Compound, Space group, Theory, Mean distance from V to its 2 nearest neighbours [Å]
ZrV2GaN, No. 63, r2SCAN, 2.015